At the RPBE level, a 6-atom Mo cluster on bare TiN(100) (unreacted with the surface) (remark: the same calculation in r2SCAN+rVV10 missed its lab check) shows an energy of the heaped or upright form less the flat-lying form of -0.21 eV.
At the DD-RSH-CAM level, interstitial Ti (Tiᵢ) in ordered InAs₀.₂₅P₀.₇₅ (P4̄3m) (ordered alloy) (remark: a lower state may be missing; this method missed its lab check on levels) shows a zero-phonon line energy E_ZPL for capture of an electron by the defect with charge +3 of 0.80 eV, a reorganisation energy λ for electron capture by a centre of charge +3 of 0.17 eV, an average phonon energy ⟨ħω⟩ for electron trapping at a defect of charge +3 of 33 meV, a Huang–Rhys factor (lower bound) for electron capture in the +3 charge state of 5.1, a classical CC-diagram barrier to nonradiative electron trapping by a defect of charge +3 of 0.58 eV and a luminescence band maximum for radiative capture of an electron by the defect with charge +3 of 0.63 eV.
At the RPBE//rev-vdW-DF2 level, CHOH on Cl/Mo(110) at an Cl precoverage of 5.3 atoms/nm² (slab cell with a surface area of 1.12 nm²) (remark: the same calculation in rev-vdW-DF2 missed its lab check on clean surfaces; an adsorbed state may be short-lived) shows an adsorption energy difference from the bare surface (positive if weaker) of 0.43 eV.
At the LDA level, monoclinic P21/c Hf₀.₅Zr₀.₅O₂ co-doped with In (12.5%) and Ta (12.5%) on the cation sublattice (zero pressure, one Hf₁₂Zr₁₂In₄Ta₄O₆₄ SQS) (remark: not checked against measurements) shows a pseudocubic short-axis length of 5.056 angstrom, an intermediate edge length of the pseudocubic cell of 5.155 angstrom and a maximum pseudocubic lattice parameter of 5.216 angstrom.